Crystal & Case & Functional & Remark & Segregation energy from the fifth atomic layer to the top atomic layer (negative if favourable) [eV] \\
\hline
H-covered 4H-SiC(000-1) & neutral N atom on C's site, 0.98 nm² cell & rev-vdW-DF2//r2SCAN+rVV10 & r2SCAN+rVV10 missed its lab check; its electronic state is in doubt & 0.60 \\